crystal & case & theory & remark & nuclear quadrupole coupling constant C_Q of ¹⁷O [MHz] \\
\hline
amorphous InGaZnO4 of low density (4.75 g/cm³) & O atom (bonded to 1 In, 1 Ga and 2 Zn; 3.34 Å from the defect) at an O vacancy holding one H (charge -1; as H on metal; the missing O was bonded to 1 Ga and 2 Zn; nearest metals Ga at 1.8 Å, Zn at 2.3 Å, Zn at 2.7 Å, In at 3.1 Å and Ga at 3.8 Å) & HSE06 on r²SCAN geometries & such values missed their lab check; a learned potential made the glass; metals trap two of the electrons, and in HSE06 such forms are almost never as stable as charge +1 & 2.95 \\